Simulation summary

r²SCAN gives trigonal SrRh2O6(11-20) (space group P-31m, trigonal) (7.8 Å film) a ⟨dNN⟩ of 1.928 Å, a distance between the top and bottom atomic planes of the slab of 6.993 Å and a shortest interatomic distance d_min of 1.752 Å.
r2SCAN+rVV10 gives a sheet of rhombohedral CaTlTeI (space group R3m, rhombohedral) (2 layers) a ⟨dNN⟩ of 3.158 Å, a thickness d from the bottommost to the topmost atom of 14.09 Å and an average spacing between neighboring layers of 8.625 Å.